First-principles data

triclinic BiP₆F₃ [P1̄] by r²SCAN+rVV10 -> calculated band gap 0.5 eV
rhombohedral SrRb₂Ge₄ [R3m] by an optimally tuned hybrid with spin-orbit coupling -> calculated band gap 1.7 eV
Ca3N2 [Ia-3] by DFT-r2SCAN -> calculated band gap 1.5 eV [experimental value: band gap 1.55 eV (α, anti-bixbyite)]
orthorhombic ThCl₂F₂ [Pnma] by r²SCAN+rVV10 -> calculated band gap 4.4 eV
orthorhombic Li₂KAs [Pmmn] by DFT-r2SCAN -> calculated band gap 1.2 eV
monoclinic BeP₂O₆ [C2/m] by DD-r²SCANH -> calculated band gap 11.6 eV
NbO2I [Pnma] by DFT-HSE06 -> calculated band gap 1.9 eV
triclinic TcMoTaTe₆ [P1] by r²SCAN+rVV10 -> calculated band gap 0.6 eV